Computed values

When a Pnma lanthanum yttrium oxide (001)/P4₂/nmc hafnium oxide (100) junction is calculated with r²SCAN+rVV10, the work of separation is 2.59 J/m^2, the shortest distance across the interface is 2.02 angstrom and the dipole-induced potential shift at the interface is -1.57 eV.
We ran r2SCAN on WNi₄ on germanium(111) and found that its interfacial energy is 0.39 J/m^2.
When a P6₃/mmc indium monoselenide (0001)/F4̄3m cadmium sulfide (111)A junction is calculated with r²SCAN+rVV10, the work of separation is 0.37 J/m^2, the shortest distance across the interface is 3.03 angstrom and the dipole-induced potential shift at the interface is -0.39 eV.
When P6/mmm SrAg5(0001) on P41212 SiO2(101) is calculated with r²SCAN+rVV10, the shortest distance across the interface is 2.26 angstrom and the dipole-induced potential shift at the interface is -2.99 eV.